[HSE06] Si (silicon), point defect Fe_{Si}, charge 0, spin 2, about Cs symmetry, nucleus: Si with 4 Si at 2.34 to 2.36 Å, 3.87 Å from the atom with the most spin, mean of 2 alike: spin-up minus spin-down electron count in the atom's Voronoi cell = 0.025 electrons, s-projected spin magnetization within the atom's PAW sphere = 0.002 electrons, N_p↑ − N_p↓ in the atom's PAW sphere = 0.006 electrons, d-orbital spin population in the atom's PAW sphere = 0.002 electrons